Si nitride Si-N bond cleavage by HF + H$_{3}$O⁺ (Si(OH)F$_{2}$-NHSiH$_{3}$ cluster, water as solvent), 1 M pre-complexed etchant, +3 explicit H2O, associative route | PBE0-D3(BJ)/SMD//B3LYP-D4 (remark: this method missed its lab check; ωB97M-V's Si-N barriers are far below those from measured etch rates) | ΔG‡ at 25 °C (maximum rise in G from the reactants or any prior minimum): 53.3 kJ/mol | lg(k/s⁻¹) per bond from Eyring theory at 25 °C and c(preassociated etchant) = 1 mol/L: 3.5
Al(CH$_{3}$)$_{3}$ on Ru(10-15) | detailed balance with unit sticking on r2SCAN+rVV10//rev-vdW-DF2 (remark: the same calculation in rev-vdW-DF2 missed its lab check on binding energies; some starts fell apart, so it may be short-lived) | log10 k$_{des}$ (s⁻¹) at 200 °C: -14.6 | log10 k$_{des}$ (s⁻¹) at 300 °C: -9.0 | log10 k$_{des}$ (s⁻¹) at 400 °C: -5.1
SiClF$_{2}$* → SiF$_{2}$* + Cl* on the Si-terminated tetragonal WSi$_{2}$(112) surface | harmonic transition-state theory on r2SCAN+rVV10//rev-vdW-DF2 (remark: the same calculation in rev-vdW-DF2 missed its lab check on barriers; the saddle has no imaginary mode on a rigid slab; the surface itself rearranges) | log10(k$_{1}$/s⁻¹), forward step, T = 200 °C: 10.6 | log10(k$_{1}$/s⁻¹), forward step, T = 300 °C: 10.9 | log10(k$_{1}$/s⁻¹), forward step, T = 400 °C: 11.1 | log10 of the reverse rate constant in s⁻¹ at 300 °C, per site at unit coverages: 8.2
disilicon dinitride oxide (Cmc2$_{1}$), vacant silicon site, charge -3, spin 1/2, about C1 symmetry, nucleus: N with 2 Si at 1.63 Å, 3.0 Å from the atom with the most spin | DFT-HSE06 | isotropic part of the nitrogen-14 hyperfine tensor: 10.9 MHz | b(¹⁴N) in A∥ = a + 2b: 1.69 MHz | C$_{Q}$(¹⁴N): -1.03 MHz | asymmetry parameter of the electric-field-gradient (EFG) tensor: 0.84 | N↑ − N↓ in the atom's Voronoi cell: 0.033 electrons | local s-channel spin population (PAW-sphere projection): 0.004 electrons